Calculated properties

1. vacuum-separated Hf$_{0.5}$Zr$_{0.5}$O$_2$ (111) slab containing 5 cation layers and constructed from the monoclinic structure (space group P21/c), alternating Hf and Zr planes, 4 HF adsorbed per 49 Å² cell on each surface: one-shot HSE06 on r2SCAN+rVV10 orbitals and geometries (remark: not checked against measurements; sensitive to the arrangement of H; the k-mesh can miss a band edge) electron affinity (from the bulk band edge, face with the higher vacuum level) 3.17 eV, electron affinity (from the bulk band edge, face with the lower vacuum level) 3.12 eV